Computed values

tetragonal intermetallic Ba8RhPd5 (I-4, No. 82) by r²SCAN -> formation energy -0.45 eV/atom
FeCo2Ni (P4/mmm) by r²SCAN -> field gradient Vzz (Fe) -1.19 ×10²¹ V/m², field gradient's asymmetry (Fe) 0.00, field gradient Vzz (Co) 2.09 ×10²¹ V/m², field gradient's asymmetry (Co) 0.81, quadrupole coupling size (Co) 21.3 MHz, highest NQR line (Co) 4.23 MHz
Mn2CoGaN (C2/m) by r²SCAN -> volume 11.8 Å³/atom
triclinic Ag2Te2Se (P-1, No. 2) by r2SCAN+rVV10 -> volume 25.9 Å³/atom